* MoPt3Pd3 (P63/m), (0001) surface, 11.2 Å film: HSE06 (remark: doubtful: it includes the strain energy of another functional's geometry) γ_surf 1.8 J m⁻²
* Mg4AgGa5 (P4/mmm), (101) surface, 8.9 Å film: PBEsol (remark: doubtful) γ_surf 0.9 J m⁻²
* cubic Zr2C (001), 4.7 Å film: LDA (remark: doubtful: it includes the strain energy of another functional's geometry) γ_surf 2.1 J m⁻²
* In3Al2NP4 (010) (Cm, No. 8), 3.9 Å film: MACE-MPA-0+D3(BJ) (machine-learned potential) γ_surf 0.8 J m⁻²
* BaCo2B2 (101) (I4/mmm, No. 139), 13.7 Å film: PBEsol γ_surf 1.8 J m⁻²
* HfNb4N5 (100) (I4/m, No. 87), 3.5 Å film: PBEsol γ_surf 1.9 J m⁻²
* SrCo2N2 (100) (I4/mcm, No. 140), 9.0 Å film: PET-OMat-S (machine-learned potential) γ_surf 1.8 J m⁻²
* LaIr2SnSb (100) (P4/nmm, No. 129), 8.8 Å film: r²SCAN γ_surf 1.0 J m⁻²
* MgCd2S2Te (11-20) (P3m1, No. 156), 10.6 Å film: PBEsol+D3 (remark: doubtful: it includes the strain energy of another functional's geometry) γ_surf 0.5 J m⁻²
* LaRhNiSnSb (P4/nmm), (100) surface, 8.8 Å film: LDA (remark: doubtful: it includes the strain energy of another functional's geometry) γ_surf 1.3 J m⁻²
* TeSO4 (Ima2), (010) surface, 12.3 Å film: BEEF-vdW (remark: doubtful: it includes the strain energy of another functional's geometry) γ_surf 0.4 J m⁻²
* RuB (100) (Immm, No. 71), 7.2 Å film: HSE06 (remark: doubtful: it includes the strain energy of another functional's geometry) γ_surf 2.8 J m⁻²
* SrTl3 (111) (Pm-3m, No. 221), 16.9 Å film: optB88-vdW (remark: doubtful: it includes the strain energy of another functional's geometry) γ_surf 0.5 J m⁻²
* Co3Ag3Cu (11-20) (R3m, No. 160), 5.3 Å film: PBEsol γ_surf 1.5 J m⁻²
* MgCd2Hg2S5 (100) (Imm2, No. 44), 6.2 Å film: r²SCAN γ_surf 0.4 J m⁻²
* H2PbAlO2F3 (010) (P-1, No. 2), 11.6 Å film: SevenNet-l3i5 (machine-learned potential) γ_surf 0.5 J m⁻²
* Ti3FeN (110) (Cmcm, No. 63), 5.7 Å film: HSE06 (remark: doubtful: it includes the strain energy of another functional's geometry) γ_surf 2.5 J m⁻²
* Zr2Ti4MoN7 (100) (C2/m, No. 12), 9.6 Å film: PET-MAD-S 1.6 (machine-learned potential) γ_surf 2.0 J m⁻²
* Hf5Ru4Ni (101) (P4/mmm, No. 123), 12.5 Å film: r²SCAN (remark: doubtful: the cells may differ in a second way, such as a distortion that only some of them made, so their differences needn't come from the stated change) γ_surf 2.8 J m⁻²
* MoNi8 (100) (I4/mmm, No. 139), 3.7 Å film: r²SCAN (remark: doubtful: it includes the strain energy of another functional's geometry) γ_surf 2.4 J m⁻²
* Ta2Ru3Al (101) (P4/mmm, No. 123), 5.9 Å film: PET-MAD-S 1.6 (machine-learned potential) γ_surf 3.1 J m⁻²
* Zr3NbAl2C2 (11-20) (P3m1, No. 156), 8.1 Å film: PBEsol γ_surf 2.3 J m⁻²
* MgSc3Pd2 (110) (P4/mmm, No. 123), 11.9 Å film: r²SCAN γ_surf 1.2 J m⁻²
* MnN (110) (I4/m, No. 87), 15.8 Å film: r²SCAN γ_surf 1.0 J m⁻²